First-principles data

Formula	Space group	System	Method	Remark	Result
CdZn7S6Te2	No. 8	Sb_Te center (next to 1 Cd and 3 Zn), 1 out of 4	PBEsol	doubtful	total magnetic moment per cell 0.331 μB; max. atomic spin moment ms 0.085 μB
ordered In0.6Al0.4P(100) slab	No. 12	16.2 Å thick film	HSE06	doubtful	electron work function 4.9 eV
Ga6Al2Se5S3	No. 156	neutral V_Se center (site 4 of 5), 48-atom supercell, elemental reference states	rVV10	-	energy of formation 2.4 eV
Rb2LiAs (rubidium lithium arsenide)	No. 63	Mn_Li center, 1 out of 8	r2SCAN	-	a-axis length 10.64 Å; unit-cell parameter b 8.229 Å; length of lattice vector c 6.216 Å; mean dopant-site bond length (CN = 2) 2.436 Å; relative variation of the volume per atom 0.356 %
ZrTiI4	-	V substituting for Zr in a sheet, 1 in 6	PBEsol	-	total magnetic moment per cell 3 μB; max. atomic spin moment ms 2.283 μB
MgGa2	I4/mmm	(110) surface, 6.4 Å film	GAM	doubtful	density of states within about 0.2 eV of the Fermi energy 0.388 states/eV per atom
W-Rh-Zn compound W4Rh5Zn	No. 123	-	PBEsol	-	density of states within about 0.4 eV of the Fermi energy 0.517 states/eV per atom
MoOI4	No. 1	-	r2SCAN+rVV10	-	density of states within about 0.4 eV of the Fermi energy 0.497 states/eV per atom
ScGaAlN3 (scandium gallium aluminum nitride)	No. 186	P_N center (next to 3 Al and 1 Sc), 1 out of 18	HSE06	doubtful: it includes the strain energy of another functional's geometry	substitution energy E_sub 1.5 eV
Ti3MoPt	Cmcm	(110) surface, 8.5 Å film	PET-MAD-S 1.6 (machine-learned potential)	-	surface energy σ 2.5 J m⁻²
V-Ru-Co-Ga compound VRuCoGa	No. 99	-	r2SCAN	-	a-axis length 2.973 Å; length of lattice vector c 5.738 Å
SrAc2S2H4	No. 139	-	PET-MAD-S 1.6+D3(BJ) (machine-learned potential)	-	enthalpy of formation -1.4 eV atom⁻¹